According to r2SCAN, Ni3AgSn2Sb (Cm) (-3% biaxial strain in the (100) plane) has a volume of 16.9 Å³/atom.
According to r2SCAN, Ti6IrPd (Pm-3) has a volume of 15.8 Å³/atom.
At the HSE06+D3 level, GeCl3 (R-3) shows a volume of 33.0 Å³/atom.
According to PET-OMat-S (machine-learned potential), BaFeS2O8 (P-3m1) (+0.75% uniaxial strain along [0001]) has a volume of 15.2 Å³/atom.
According to PET-MAD-S 1.6 (machine-learned potential), Mg<sub>3</sub>HgZn<sub>2</sub>S<sub>6</sub> (P1) (Cm order with 33% unlike pairs) has a volume of 22.2 Å³/atom.
At the rev-vdW-DF2 level, Po<sub>3</sub>As<sub>2</sub> (R-3m) shows a volume of 30.2 Å³/atom.
At the PBEsol level, Cu<sub>2</sub>SiTe<sub>3</sub> (Cm) (Imm2 order) shows a volume of 25.4 Å³/atom.
At the MS-B86bl level, CoNiAl (P3m1) (remark: doubtful) shows a volume of 12.2 Å³/atom.
According to r2SCAN, ZrIrGa<sub>5</sub> (P4/mmm) (-2% biaxial strain in the (001) plane) has a volume of 16.6 Å³/atom.
According to r2SCAN, IrAu<sub>3</sub> (Pm-3m) has a volume of 16.6 Å³/atom.
According to PBEsol, Ba<sub>3</sub>Sc<sub>2</sub>HfO<sub>9</sub> (P-3m1) (+1% biaxial strain in the (0001) plane) has a volume of 14.5 Å³/atom.
According to r2SCAN+rVV10, YCr<sub>2</sub>AlO<sub>6</sub> (R3) (R3 order with 12% unlike pairs) (remark: not the ground state) has a volume of 10.3 Å³/atom.
At the PBEsol level, CoPt<sub>2</sub>Al<sub>5</sub> (I4/mmm) shows a volume of 14.0 Å³/atom.
According to BLYP, Sc<sub>2</sub>O (P-3m1) has a volume of 16.2 Å³/atom.
According to PBEsol, TaW<sub>2</sub>Ti<sub>4</sub>Mo<sub>2</sub> (C2/m) has a volume of 15.9 Å³/atom.
At the vdW-DF3-opt1 level, Ir<sub>3</sub>Si<sub>2</sub> (P-3m1) (+2% biaxial strain in the (0001) plane) shows a volume of 14.4 Å³/atom.
According to PBEsol, Mg<sub>3</sub>Pb<sub>4</sub>S<sub>7</sub> (R-3m) (at 1.5 GPa) has a volume of 21.6 Å³/atom.
At the r2SCAN level, Hf<sub>4</sub>TaC<sub>5</sub> (I4/m) shows a volume of 12.2 Å³/atom.
At the r2SCAN level, ScAuGa (P-62m) shows a volume of 18.2 Å³/atom.
According to rSCAN, HfZrO<sub>2</sub>Se<sub>2</sub> (Pmm2) (at 4 GPa) has a volume of 19.1 Å³/atom.
At the r2SCAN+D3(BJ) level, LuVPO (Pmma) shows a volume of 16.7 Å³/atom.
At the HSE06+D3(BJ) level, C<sub>10</sub>H<sub>4</sub>Sb<sub>2</sub>S<sub>2</sub> (P2<sub>1</sub>/c) shows a volume of 13.2 Å³/atom.
At the EAM (force field) level, CoNiPt<sub>2</sub> (Pmmm) (Pmmm order with 17% unlike pairs) shows a volume of 12.7 Å³/atom.
According to r2SCAN, Sr2FeZnO6 (Fm-3m) (at 3 GPa) has a volume of 11.4 Å³/atom.